Compound	System	Method	Remark	Binding energy of 3 H atoms with respect to free atoms, positive for bound, Fermi level at the middle of the GaN band gap [eV]
Ga vacancy with added 3 H near the interface of Al2O3 on GaN(0001)	Al2O3/GaN interface 1, gallium-polar (0001) orientation of the GaN, 0.8 Å into the GaN	r2SCAN	one site in one model; not checked against measurements	13.45